DFT results

one-shot HSE06 on r2SCAN+rVV10 orbitals and geometries gives free-standing wz-AlN(10$\bar{1}$0) (bulk space group P6_3mc, thickness of 6 cation layers) (2×1 cell, with 1 NH3 taken up on each face per 31 Å² cell) (remark: not checked against measurements) an E$_{surf}$ (mean of both faces, relative to the crystal and free NH3 at 0 K) of 1.14 J/m², a 0 K formation energy E$_{form}$ relative to wurtzite bulk (P63mc) and NH$_3$(g) of 182.1 meV per cation and an E$_{ads}$ per NH$_3$ on the clean slab (negative if exothermic) of -2.366 eV.